HSE06-D3(BJ)//r²SCAN+rVV10 run on α-cristobalite SiO₂(101) at a single-silanol coverage of 4.9 groups/nm², etch step (*O)3TiF + HF(g) + H2O(g) → (*O)2TiF2···*OH + H2O(g) (HF adding across the Ti-O back bond, with H2O as the proton's relay; Ti in place of the reacting Si atom), 1.63 nm² slab model (remark: not checked against measurements; a better way to the gas may need less) finished: desorption energy of the gaseous product = 0.77 eV
RPBE//r²SCAN+rVV10 run on Cl-terminated Si(001)-(2×1) under −1.5% in-plane strain, reaction SiH4(g) + Cl* → H* + SiH3Cl(g) (exchange with a surface group; the two bonds swap partners) at a surface Si atom, lateral cell area of 2.29 nm² (remark: not checked against measurements; includes a rearrangement after desorption) finished: desorption energy of the gaseous product = -1.16 eV